Relaxed structures from a DFT study of Mg on In's site at the In core of the 30° Shockley partial in InP (F-43m)

They can include metastable forms and reference structures, such as a clean host or a free molecule. Learned potentials proposed many of the starting structures, and made any amorphous part.

The defect in the perfect supercell (In287MgP288), relaxed in r2SCAN:
576
Lattice="21.7031 -20.4618 0 21.7031 20.4618 0 0 0 16.707" pbc="T T T"
P 21.702 -17.905 0
In 24.113 -17.053 0.001
P 16.88 -14.495 0.001
P 24.114 -14.495 0
In 19.291 -13.643 0.001
In 26.526 -13.641 0
P 12.057 -11.085 0.001
P 19.291 -11.084 0
P 26.525 -11.084 0
In 14.468 -10.233 0.001
In 21.704 -10.232 0
P 14.469 -7.674 0
P 21.703 -7.673 0
P 28.935 -7.673 0.004
In 9.644 -6.822 0.001
In 16.88 -6.822 0
In 24.116 -6.822 0
P 9.645 -4.263 0
P 16.881 -4.263 0
P 24.117 -4.264 -0.001
In 4.82 -3.411 0.001
In 12.056 -3.411 0
In 19.293 -3.411 0
P 4.822 -0.853 0
P 12.057 -0.853 0
P 19.293 -0.853 -0.001
P 26.529 -0.855 -0.001
P 33.759 -0.854 0.003
P 40.994 -0.856 0
In 7.233 0 0.001
In 14.468 0.001 0
In 21.705 0 -0.001
P 7.234 2.557 0
P 14.468 2.558 -0.001
P 21.703 2.558 -0.001
P 28.938 2.554 -0.001
P 36.172 2.556 0.001
In 9.645 3.413 0
In 16.879 3.413 -0.001
In 24.115 3.41 -0.001
In 31.35 3.406 0
In 38.582 3.407 0
P 9.647 5.969 0
P 24.114 5.968 -0.001
P 31.348 5.967 0.001
In 12.058 6.834 -0.002
In 19.288 6.825 -0.001
In 26.525 6.82 0
In 33.76 6.818 0.001
P 26.525 9.378 0
In 21.696 10.233 0
In 28.935 10.23 0.001
In 14.471 10.268 0.008
P 21.701 12.79 -0.001
P 28.937 12.788 0
In 16.845 13.623 0.008
In 24.11 13.641 0
P 24.113 16.199 0
In 21.699 20.459 0.001
In 20.496 -17.054 2.089
P 20.497 -14.495 2.089
P 27.733 -14.493 2.088
In 15.674 -13.643 2.089
In 22.909 -13.642 2.089
P 15.675 -11.084 2.089
P 22.909 -11.084 2.089
P 30.146 -11.081 2.086
In 10.851 -10.232 2.089
In 18.086 -10.232 2.089
In 25.322 -10.231 2.088
P 10.852 -7.673 2.089
P 18.086 -7.673 2.089
P 25.318 -7.673 2.09
P 32.56 -7.667 2.079
In 13.263 -6.821 2.089
In 20.498 -6.821 2.089
In 27.733 -6.823 2.088
In 34.991 -6.841 2.062
P 6.028 -4.262 2.089
P 13.263 -4.263 2.088
P 20.499 -4.263 2.088
P 27.735 -4.264 2.088
P 34.962 -4.271 2.079
In 8.438 -3.41 2.089
In 15.675 -3.41 2.088
In 22.912 -3.411 2.088
In 30.154 -3.42 2.079
In 37.371 -3.422 2.078
P 1.205 -0.852 2.089
P 8.44 -0.852 2.089
P 15.675 -0.852 2.088
P 22.911 -0.853 2.087
P 30.145 -0.857 2.088
P 37.376 -0.858 2.087
In 3.615 0 2.089
In 10.851 0.001 2.089
In 18.087 0.001 2.088
In 25.323 -0.002 2.087
In 32.557 -0.004 2.087
In 39.785 -0.005 2.087
P 3.618 2.558 2.089
P 10.852 2.558 2.089
P 18.086 2.558 2.087
P 25.321 2.557 2.087
P 32.554 2.558 2.09
P 39.788 2.556 2.089
In 6.029 3.412 2.089
In 13.262 3.414 2.088
In 20.497 3.412 2.087
In 27.733 3.407 2.088
In 34.966 3.406 2.089
P 13.262 5.97 2.086
P 20.496 5.969 2.087
P 27.732 5.967 2.088
P 34.966 5.967 2.09
In 8.442 6.825 2.087
In 15.675 6.822 2.09
In 22.907 6.822 2.088
In 30.143 6.819 2.089
P 15.675 9.373 2.088
P 22.907 9.38 2.087
P 30.143 9.378 2.089
In 10.858 10.239 2.078
In 18.08 10.235 2.089
In 25.318 10.231 2.089
P 18.092 12.791 2.088
P 25.32 12.789 2.088
In 20.496 13.641 2.091
In 27.73 13.641 2.089
P 20.496 16.2 2.086
In 22.904 17.051 2.089
P 21.703 -17.904 4.177
In 24.114 -17.051 4.177
P 16.88 -14.495 4.177
P 24.115 -14.493 4.177
In 19.292 -13.642 4.177
In 26.528 -13.639 4.177
P 12.057 -11.084 4.178
P 19.292 -11.083 4.177
P 26.528 -11.082 4.177
In 14.469 -10.232 4.178
In 21.704 -10.231 4.178
In 28.942 -10.23 4.174
P 14.469 -7.673 4.177
P 21.703 -7.672 4.178
P 28.941 -7.672 4.176
In 9.645 -6.82 4.177
In 16.88 -6.82 4.177
In 24.115 -6.821 4.178
In 31.358 -6.825 4.166
P 9.646 -4.262 4.177
P 16.881 -4.262 4.177
P 24.117 -4.262 4.176
P 31.351 -4.265 4.174
P 38.581 -4.265 4.173
In 4.821 -3.409 4.178
In 12.057 -3.41 4.177
In 19.294 -3.41 4.176
In 26.531 -3.413 4.175
In 33.767 -3.42 4.166
P 4.823 -0.851 4.177
P 12.058 -0.852 4.177
P 19.293 -0.852 4.176
P 26.528 -0.853 4.176
P 33.761 -0.856 4.176
P 40.994 -0.854 4.176
In 7.234 0.002 4.177
In 14.469 0.002 4.177
In 21.705 0 4.175
In 28.941 -0.004 4.175
In 36.172 -0.007 4.175
P 7.235 2.559 4.177
P 14.469 2.559 4.176
P 21.704 2.558 4.175
P 28.938 2.556 4.177
P 36.172 2.555 4.178
In 9.646 3.414 4.177
In 16.881 3.411 4.178
In 24.116 3.411 4.176
In 31.349 3.409 4.178
In 38.583 3.407 4.177
P 9.647 5.971 4.176
P 16.882 5.966 4.178
P 24.115 5.969 4.176
P 31.349 5.969 4.178
In 12.059 6.827 4.175
In 19.291 6.823 4.177
In 26.526 6.82 4.177
In 33.76 6.819 4.178
P 12.058 9.383 4.173
P 19.292 9.379 4.176
P 26.526 9.379 4.177
In 14.472 10.235 4.173
In 21.701 10.232 4.177
In 28.936 10.231 4.177
P 14.467 12.791 4.179
P 21.707 12.79 4.179
P 28.938 12.79 4.177
In 16.878 13.636 4.173
In 24.115 13.642 4.179
P 24.114 16.2 4.177
In 19.287 17.047 4.175
In 21.7 20.46 4.177
In 20.497 -17.053 6.266
P 20.498 -14.493 6.266
P 27.733 -14.492 6.265
In 15.675 -13.643 6.266
In 22.91 -13.641 6.266
P 15.675 -11.084 6.266
P 22.91 -11.082 6.265
P 30.146 -11.08 6.265
In 10.851 -10.231 6.266
In 18.086 -10.231 6.266
In 25.324 -10.23 6.266
P 10.852 -7.672 6.266
P 18.085 -7.672 6.265
P 25.323 -7.672 6.265
P 32.554 -7.67 6.264
In 13.263 -6.82 6.266
In 20.497 -6.82 6.265
In 27.738 -6.822 6.265
In 34.969 -6.823 6.265
P 6.029 -4.261 6.265
P 13.264 -4.262 6.265
P 20.499 -4.262 6.265
P 27.735 -4.263 6.264
P 34.964 -4.263 6.263
In 8.44 -3.409 6.266
In 15.675 -3.409 6.265
In 22.912 -3.41 6.265
In 30.15 -3.416 6.264
In 37.376 -3.418 6.264
P 1.205 -0.852 6.266
P 8.441 -0.851 6.265
P 15.675 -0.851 6.265
P 22.91 -0.852 6.264
P 30.145 -0.855 6.264
P 37.377 -0.855 6.265
In 3.616 0.001 6.266
In 10.852 0.003 6.265
In 18.088 0 6.265
In 25.323 0 6.264
In 32.558 -0.006 6.265
In 39.787 -0.004 6.266
P 3.618 2.559 6.266
P 10.852 2.56 6.265
P 18.088 2.557 6.265
P 25.321 2.558 6.264
P 32.555 2.556 6.265
P 39.789 2.556 6.266
In 6.029 3.413 6.266
In 13.264 3.414 6.265
In 20.499 3.411 6.265
In 27.733 3.409 6.265
In 34.966 3.406 6.266
P 13.263 5.971 6.265
P 20.499 5.968 6.264
P 27.732 5.968 6.265
P 34.966 5.967 6.266
In 8.443 6.825 6.265
In 15.675 6.823 6.266
In 22.909 6.822 6.265
In 30.143 6.821 6.266
P 15.675 9.379 6.264
P 22.91 9.379 6.265
P 30.143 9.38 6.266
In 10.857 10.234 6.264
In 18.085 10.232 6.265
In 25.32 10.232 6.266
P 18.087 12.79 6.265
P 25.323 12.79 6.266
In 20.496 13.641 6.266
In 27.732 13.642 6.266
P 20.496 16.2 6.265
In 22.906 17.051 6.266
P 21.703 -17.904 8.354
In 24.114 -17.051 8.354
P 16.88 -14.495 8.354
P 24.116 -14.493 8.354
In 19.292 -13.642 8.354
In 26.528 -13.639 8.354
P 12.057 -11.083 8.354
P 19.292 -11.083 8.354
P 26.529 -11.082 8.354
In 14.469 -10.232 8.354
In 21.704 -10.231 8.354
In 28.943 -10.229 8.356
P 14.469 -7.673 8.354
P 21.703 -7.672 8.353
P 28.941 -7.671 8.353
In 9.646 -6.82 8.354
In 16.88 -6.82 8.354
In 24.115 -6.821 8.352
In 31.359 -6.825 8.362
P 9.646 -4.262 8.354
P 16.881 -4.262 8.354
P 24.117 -4.262 8.352
P 31.351 -4.264 8.353
P 38.581 -4.264 8.355
In 4.821 -3.409 8.354
In 12.057 -3.409 8.354
In 19.293 -3.41 8.354
In 26.531 -3.412 8.354
In 33.767 -3.42 8.362
P 4.823 -0.851 8.354
P 12.058 -0.851 8.354
P 19.293 -0.852 8.354
P 26.527 -0.853 8.352
P 33.76 -0.856 8.353
P 40.993 -0.854 8.355
In -0.003 -0.001 8.355
In 7.234 0.002 8.354
In 14.469 0.002 8.354
In 21.705 0 8.353
In 28.941 -0.004 8.354
In 36.171 -0.007 8.356
P 7.235 2.56 8.354
P 14.469 2.559 8.354
P 21.704 2.558 8.353
P 28.938 2.556 8.353
P 36.172 2.555 8.355
In 9.646 3.414 8.354
In 16.881 3.411 8.353
In 24.116 3.411 8.354
In 31.349 3.409 8.353
In 38.582 3.407 8.355
P 9.647 5.971 8.354
P 16.882 5.966 8.353
P 24.115 5.969 8.354
P 31.349 5.969 8.354
In 12.059 6.827 8.355
In 19.291 6.823 8.353
In 26.526 6.821 8.354
In 33.76 6.819 8.354
P 12.058 9.383 8.355
P 19.293 9.379 8.353
P 26.526 9.379 8.355
In 14.472 10.235 8.356
In 21.701 10.232 8.354
In 28.936 10.231 8.355
P 14.467 12.791 8.351
P 21.707 12.79 8.353
P 28.938 12.79 8.355
In 16.878 13.636 8.356
In 24.115 13.642 8.354
P 24.114 16.2 8.355
In 19.287 17.048 8.356
In 20.496 -17.053 10.443
P 20.497 -14.494 10.442
P 27.733 -14.492 10.442
In 15.674 -13.643 10.442
In 22.909 -13.642 10.442
P 15.674 -11.084 10.442
P 22.909 -11.083 10.442
P 30.147 -11.08 10.444
In 10.851 -10.232 10.443
In 18.086 -10.232 10.442
In 25.322 -10.231 10.442
P 10.852 -7.673 10.443
P 18.086 -7.673 10.442
P 25.318 -7.673 10.44
P 32.559 -7.667 10.449
In 13.263 -6.821 10.443
In 20.498 -6.821 10.442
In 27.732 -6.823 10.441
P 6.028 -4.262 10.442
P 13.263 -4.263 10.442
P 20.499 -4.263 10.442
P 27.735 -4.263 10.44
P 34.962 -4.27 10.448
In 8.439 -3.41 10.442
In 15.675 -3.41 10.442
In 22.912 -3.411 10.442
In 30.153 -3.419 10.45
P 1.206 -0.852 10.443
P 8.44 -0.852 10.442
P 15.675 -0.852 10.442
P 22.91 -0.853 10.441
P 30.144 -0.857 10.44
P 37.376 -0.858 10.444
In 3.616 0 10.442
In 10.851 0.001 10.442
In 18.087 0.001 10.442
In 25.323 -0.002 10.442
In 32.556 -0.003 10.442
In 39.785 -0.005 10.445
P 3.618 2.558 10.442
P 10.852 2.558 10.442
P 18.086 2.558 10.442
P 25.321 2.557 10.441
P 32.554 2.558 10.441
P 39.788 2.556 10.443
In 6.028 3.412 10.442
In 13.262 3.414 10.443
In 20.497 3.412 10.442
In 27.733 3.408 10.442
In 34.966 3.407 10.443
P 13.262 5.97 10.444
P 20.497 5.969 10.442
P 27.732 5.967 10.442
P 34.966 5.967 10.442
In 8.442 6.826 10.444
In 15.675 6.821 10.441
In 22.907 6.822 10.442
In 30.143 6.819 10.443
P 15.675 9.373 10.441
P 22.907 9.38 10.443
P 30.143 9.378 10.443
In 18.081 10.234 10.441
In 25.318 10.232 10.443
P 18.093 12.791 10.44
P 25.32 12.79 10.444
In 20.496 13.641 10.442
In 27.73 13.641 10.443
P 20.496 16.2 10.444
In 22.904 17.051 10.444
In 34.99 -6.839 10.468
In 37.371 -3.422 10.45
In 10.859 10.24 10.451
P 21.702 -17.905 12.531
In 24.113 -17.053 12.531
P 16.88 -14.495 12.53
P 24.114 -14.495 12.53
In 19.291 -13.643 12.531
In 26.526 -13.641 12.531
P 12.057 -11.085 12.531
P 19.291 -11.084 12.53
P 26.526 -11.084 12.53
In 14.468 -10.233 12.531
In 21.704 -10.232 12.53
In 28.939 -10.229 12.534
P 14.468 -7.674 12.531
P 21.703 -7.673 12.53
P 28.933 -7.672 12.525
In 9.645 -6.822 12.531
In 16.88 -6.822 12.531
In 24.116 -6.822 12.53
P 9.645 -4.263 12.53
P 16.881 -4.263 12.53
P 24.116 -4.264 12.529
P 31.358 -4.271 12.529
P 38.578 -4.271 12.536
In 4.82 -3.411 12.531
In 12.056 -3.411 12.531
In 19.293 -3.411 12.53
In 26.532 -3.415 12.531
P 4.822 -0.852 12.531
P 12.057 -0.853 12.53
P 19.293 -0.853 12.53
P 26.528 -0.855 12.529
P 33.758 -0.852 12.525
P 40.994 -0.856 12.531
In 7.233 0 12.531
In 14.468 0.001 12.531
In 21.705 0 12.53
In 28.943 -0.006 12.531
In 36.169 -0.007 12.535
P 7.234 2.558 12.53
P 14.468 2.558 12.53
P 21.703 2.558 12.53
P 28.938 2.555 12.53
P 36.172 2.556 12.531
In 9.646 3.413 12.531
In 16.879 3.413 12.531
In 24.115 3.41 12.53
In 31.35 3.406 12.531
In 38.582 3.407 12.531
P 9.647 5.969 12.531
P 16.878 5.969 12.532
P 24.114 5.968 12.53
P 31.348 5.967 12.531
In 12.057 6.834 12.532
In 19.287 6.825 12.53
In 26.525 6.82 12.531
In 33.76 6.818 12.531
P 12.061 9.385 12.537
P 19.287 9.381 12.531
P 26.525 9.378 12.531
In 21.696 10.233 12.531
In 28.935 10.23 12.531
In 14.472 10.266 12.522
P 21.701 12.791 12.533
P 28.937 12.788 12.531
In 16.846 13.623 12.522
In 24.11 13.641 12.532
P 24.113 16.199 12.531
In 19.277 17.044 12.533
In 21.699 20.459 12.531
In 31.358 -6.841 12.562
In 33.78 -3.419 12.562
P 14.457 12.796 12.553
In 20.497 -17.052 14.619
P 20.497 -14.493 14.619
P 27.729 -14.497 14.619
In 15.674 -13.644 14.619
In 22.909 -13.642 14.619
P 15.674 -11.085 14.619
P 22.908 -11.084 14.619
P 30.141 -11.091 14.619
In 10.85 -10.233 14.62
In 18.086 -10.232 14.619
In 25.321 -10.232 14.619
In 32.544 -10.196 14.618
P 10.851 -7.674 14.619
P 18.086 -7.674 14.619
P 25.32 -7.674 14.618
P 32.582 -7.665 14.617
In 13.262 -6.822 14.619
In 20.498 -6.822 14.619
In 27.737 -6.827 14.619
Mg 34.965 -6.829 14.615
P 6.027 -4.263 14.619
P 13.263 -4.264 14.619
P 20.498 -4.263 14.618
P 27.737 -4.266 14.617
P 34.966 -4.298 14.616
In 8.438 -3.411 14.619
In 15.674 -3.411 14.619
In 22.912 -3.412 14.618
In 30.156 -3.423 14.617
In 37.337 -3.42 14.617
P 1.204 -0.854 14.619
P 8.439 -0.853 14.619
P 15.675 -0.853 14.618
P 22.91 -0.853 14.618
P 30.146 -0.859 14.617
P 37.382 -0.853 14.619
In 3.614 -0.002 14.619
In 10.85 0.001 14.619
In 18.086 0 14.619
In 25.323 -0.003 14.618
In 32.56 -0.008 14.619
In 39.786 -0.002 14.619
P 3.615 2.556 14.619
P 10.851 2.558 14.619
P 18.086 2.557 14.618
P 25.321 2.556 14.618
P 32.554 2.555 14.619
P 39.79 2.559 14.619
In 6.026 3.409 14.619
In 13.262 3.415 14.619
In 20.497 3.412 14.618
In 27.733 3.407 14.618
In 34.966 3.405 14.62
P 13.262 5.97 14.618
P 20.495 5.969 14.618
P 27.731 5.966 14.619
P 34.966 5.966 14.62
In 8.438 6.82 14.619
In 15.671 6.834 14.619
In 22.906 6.822 14.618
In 30.142 6.818 14.62
P 15.665 9.385 14.618
P 22.906 9.38 14.619
P 30.142 9.377 14.619
In 18.071 10.24 14.618
In 25.316 10.231 14.62
P 18.075 12.795 14.618
P 25.319 12.789 14.62
In 20.481 13.638 14.619
In 27.729 13.64 14.62
P 20.494 16.198 14.619
In 22.902 17.049 14.62
In 28.939 -10.229 16.703
In 31.36 -6.841 16.673
P 31.358 -4.272 16.705
P 38.577 -4.27 16.698
In 26.532 -3.415 16.705
In 33.78 -3.422 16.672
In 28.943 -0.007 16.705
In 36.169 -0.007 16.704
P 16.878 5.969 16.705
P 12.061 9.385 16.698
P 19.287 9.381 16.705
P 14.454 12.798 16.68
In 19.277 17.044 16.705
